First-principles data

crystal & symmetry & case & theory & result \\
\hline
monoclinic BiSbTe3 & No. 5 & - & PET-OMAD-S (machine-learned potential) & wavenumber of the lowest-lying optical phonon at the Brillouin zone centre (negative if imaginary) 32.03 cm-1 \\
InBNSb & P3m1 & -0.75% biaxial strain in the (11-20) plane & DFT (r2SCAN) & total DOS at the Fermi energy 0.120 states/eV per atom \\
ordered W0.5Mo0.5Se2 & - & freestanding sheet, under an in-plane biaxial strain of +1% & GFN1-xTB (tight binding) & hole eff. mass (directional harmonic avg.) 0.947 m₀; strain energy 2.102 meV atom⁻¹; mean in-plane 2D stress (positive = tensile) 1.040 N/m \\
monoclinic HfSSe & No. 11 & - & SevenNet-l3i5+D3(BJ) (machine-learned potential) & wavenumber of the lowest-lying optical phonon at the Brillouin zone centre (negative if imaginary) 59.27 cm-1 \\